Computed values

## YGaI4 [No. 12], atomically thin sheet, 1 layer
r2SCAN+rVV10 results
remark: doubtful
effective mass of electrons: 0.69 m_e

## CdHgS2 [No. 43]
hybrid DFT (HSE06) results
cell volume per atom: 25.8 Å³/atom

## YSc2GaN [No. 123], neutral point defect O_{i}, 30-atom cell, from the pure elements
SevenNet-0 (machine-learned potential) results
formation enthalpy: -4.71 eV

## Sn5BiSb4 [No. 139]
r2SCAN+D3(BJ) results
cell volume per atom: 28.8 Å³/atom

## 6R-TaSe2, point defect La_{Ta} (site 1 of 2), 1 in 8
DFT (LDA) results
ΔE_sub: 0.19 eV

## Cd3ZnS2Se2 [No. 156], point defect Bi_{Se} (next to 4 Cd), 1 in 8
hybrid DFT (HSE06) results
remark: doubtful
total spin moment per cell: 0.004 Bohr magnetons
largest local spin magnetic moment μ_spin: 0.001 Bohr magnetons

## Cs6RbKAu4P4 [Cm]
hybrid DFT (HSE06) results
hole conductivity effective mass (directional harmonic mean): 1.075 m_e
excess enthalpy over a mechanical mixture of Pm Cs3KAu2P2 and Pm Cs3RbAu2P2: -0.188 meV/atom

## Li2HfCl6, sheet
DFT (r2SCAN) results
electron affinity: 3.76 eV

## anatase HfO2(110) surface, 5.6 Å film
DFT (r2SCAN) results
surface energy per unit area: 1.78 J/m²

## Y3Au2Ga [P4/mmm], (110) surface, 7.5 Å film
DFT (r2SCAN) results
work function Φ: 3.50 eV

## Ti3Co2Ni2Zn [No. 8]
DFT (r2SCAN) results
net magnetization: 0.49 μB/atom

## LaScTi2O6 [R3]
OFR2 results
remark: doubtful: it includes the strain energy of another functional's geometry
formation energy from the elements: -3.24 eV/atom

## TaCo4Al3 [No. 139], point defect Zn_{Al} (site 2 of 2), 1 in 12
hybrid DFT (HSE06) results
N(E) within ~0.4 eV of EF: 0.280 states/eV per atom
largest local spin magnetic moment μ_spin: 1.147 Bohr magnetons

## Ba3Sc2Sb4 [No. 12]
B3LYP results
calculated width of the largest electronic gap close to EF: 0.922 eV
calculated energy gap between occupied and unoccupied states: 0.922 eV

## BaAs2 [Pc], Pb substituting for As (site 4 of 6), 1 in 24
DFT-PBEsol results
remark: doubtful
total spin moment per cell: 0.291 Bohr magnetons
largest local spin magnetic moment μ_spin: 0.032 Bohr magnetons

## YTaN2O(010) surface [No. 26], 6.1 Å film
hybrid DFT (HSE06) results
mean nearest-neighbour distance: 2.011 Å
film thickness (nucleus to nucleus): 4.603 Å
separation of the closest pair of atoms: 1.915 Å